Computed values

- Zn$_{2}$V$_{4}$O$_{9}$ (P$\bar{1}$), (102) surface plane: r2SCAN+U+rVV10 surface energy 1.40 J/m2
- LiNi$_{3}$O$_{4}$ (P$\bar{1}$): r²SCAN cell volume per atom 8.7 Å³/atom
- Zr4CN3 (R-3m): r2SCAN+rVV10 bulk modulus 258 GPa
- Zr$_{2}$Au$_{3}$Al$_{4}$ (P2$_{1}$/c), no spin: r²SCAN ΔH$_{f}$ -0.62 eV per atom
- ScMo (Pm$\bar{3}$m): r²SCAN computed band gap 0.00 eV
- Cu$_{2}$ZnSiSeS$_{3}$ (Pc), (110) surface plane: r²SCAN surface energy 0.37 J/m2
- Al$_{2}$BiSb (I$\bar{4}$2d): r²SCAN adsorption energy E$_{ads}$ of H at the r2SCAN level 0.41 eV, adsorption energy E$_{ads}$ of S at the r2SCAN level -0.63 eV, difference in adsorption energies (H minus S) at the r²SCAN level 1.04 eV
- SrV$_{4}$O$_{10}$ (P$\bar{1}$), (001) surface plane: HSE06, as a correction to r2SCAN+rVV10 ionisation potential at the HSE06 level 6.45 eV, E$_{vac}$ − E$_{CBM}$ (HSE06, most stable face) 4.44 eV
- NbCoRu (I4mm): r²SCAN magnetization M 0.62 μB/atom
- Hf$_{3}$Re$_{2}$Ag (P4/mmm): r²SCAN rigidity modulus 66 GPa, elastic modulus (E) 175 GPa
- Sr$_{3}$SiCl$_{2}$ (Immm): the study of doping limits (r2SCAN+rVV10, against HSE06's band edges) p-type doping limit relative to the valence band maximum -0.33 eV
- Zn4Ir2Pr (P42/mnm), neutral Pr vacancy: r²SCAN (remark: 4f moments left out) ΔM$_{tot}$ per vacancy 0.00 μB